rev-vdW-DF2 run on the reaction CHCC(O)CHCHCC* → CCCHCHCO* + CHC* on Rh(100) finished: length of the breaking C-C bond at the TS = 1.95 Å, abs(ν_imag) at the TS, rigid slab = 513 cm-1, q_ads(TS), net Bader charge = -0.97 e, ΔZPE‡ (forward) = -0.08 eV
rev-vdW-DF2 run on reaction of adsorbed cyclopentadienyl to give adsorbed CHCHCHCHCH on the (100) surface of iridium finished: length of the breaking C-C bond at the TS = 1.98 Å, abs(ν_imag) at the TS, rigid slab = 437 cm-1, q_ads(TS), net Bader charge = -0.31 e, ΔZPE‡ (forward) = -0.06 eV